Calculated properties

Formula & Space group & System & Functional & Result \\
\hline
iron(II) orthosilicate & Pnma & - & r2SCAN+U & specific heat at constant volume at 298 K 0.617 kJ/(kg K) \\
T2-MgAl2C2 & P-3m1 & electrons & r2SCAN+SOC & Seebeck coefficient S at T = 600 K and doping concentration 1e+18 cm⁻³ -619 μV/K; Seebeck coefficient S at T = 600 K and doping concentration 1e+19 cm⁻³ -421 μV/K; Seebeck coefficient S at T = 600 K and doping concentration 1e+20 cm⁻³ -230 μV/K; Seebeck coefficient S at T = 600 K and doping concentration 1e+21 cm⁻³ -81 μV/K \\
bromine mononitrate & P2$_1$2$_1$2$_1$ & - & r2SCAN and r2SCAN+rVV10 & static dielectric constant 13.8 \\
Zn$_3$Ti$_2$O$_7$ & Cmc2$_1$ & - & r2SCAN & frequency of the most intense IR-active phonon 206 1/cm; infrared intensity I$_{IR}$ of the strongest IR-active phonon 2281 km/mol; IR intensity summed over all modes 17267 km/mol; maximum polar LO phonon wavenumber 746 1/cm \\
La$_2$CrO$_2$Se$_2$ & P-1 & - & r2SCAN & F$_{vib}$(50 K) 38 meV atom⁻¹; F$_{vib}$(100 K) 34 meV atom⁻¹; F$_{vib}$(200 K) 16 meV atom⁻¹; F$_{vib}$(298 K) -13 meV atom⁻¹; F$_{vib}$(600 K) -141 meV atom⁻¹; F$_{vib}$(1000 K) -369 meV atom⁻¹ \\
ErCoO3 & Pnma & at 300 K & r2SCAN+U & 50% thermal conductivity accumulation frequency at 100 nm grain size 89 1/cm; 90% thermal conductivity accumulation frequency at 100 nm grain size 308 1/cm \\
Ca$_2$Zr$_3$O$_8$ & C2/m & - & r2SCAN & electron Fröhlich coupling constant 3.14; polaron binding energy E$_{pol}$ (electron) 243 meV; electron effective mass including polaronic renormalisation 2.4 m0; average ħω_LO 75 meV \\
RbFe$_2$S$_3$ & Cmcm & at 600 K & r2SCAN & 50% thermal conductivity accumulation frequency at 100 nm grain size 82 1/cm; 90% thermal conductivity accumulation frequency at 100 nm grain size 193 1/cm \\
PuSbTe & P4/nmm & - & r2SCAN+rVV10 & first-neighbor distance r(Sb–Sb) 3.06 Å; NN Pu–Te separation 3.16 Å \\
BaRh(PO$_4$)$_2$ & C2/m & - & r2SCAN & root-mean-square displacement of barium atoms along a at 298 K 0.111 Å; u$_{rms}$(Ba) along b at 298 K 0.115 Å; u$_{rms}$ of Ba along c at 298 K 0.083 Å; root-mean-square displacement of rhodium atoms along a at 298 K 0.065 Å; u$_{rms}$(Rh) along b at 298 K 0.056 Å; u$_{rms}$ of Rh along c at 298 K 0.070 Å \\
YAlGeO$_5$ & Pbam & at 600 K & r2SCAN & 50% thermal conductivity accumulation frequency at 100 nm grain size 99 1/cm; 90% thermal conductivity accumulation frequency at 100 nm grain size 397 1/cm \\
lanthanum stannate pyrochlore & - & - & r2SCAN & mass-specific heat capacity at room temperature 0.354 kJ/(kg K) \\